Computed values

With r2SCAN, we obtain for an O atom (bonded to 2 In, 1 Ga and 1 Zn; 3.12 Å from the defect) at an O vacancy (charge 0; the missing O was bonded to 1 In, 1 Ga and 1 Zn; nearest metals Ga at 1.7 Å, Zn at 1.8 Å, In at 2.4 Å, Zn at 3.2 Å and In at 3.4 Å) in amorphous InGaZnO4 (remark: such values missed their lab check; a learned potential made the glass) a quadrupole coupling C_Q of ¹⁷O of -2.77 MHz and a field-gradient asymmetry η of 0.21.